Task: estimate the GGA-PBEsol result for diffusion of Ir-site Pt via Ir vacancies in fcc Ir (Fm-3m) (path: the lowest for long-range travel) (remark: this method missed its lab check).
Answer: pressure derivative of the migration barrier, dE_m/dP 3.4 Å3, dE_m/dε for in-plane biaxial strain, (111) plane (ε > 0 in tension, min. over orientations) -155 meV/%, dE_m/dε for in-plane biaxial strain, (111) plane (ε > 0 in tension, max. over orientations) -86 meV/%, (∂Em/∂ε)_min over orientations, uniaxial stress along [100], tension positive -194 meV/% and maximum strain derivative of the migration barrier over orientations, uniaxial stress along [100] (tensile strain positive) 48 meV/%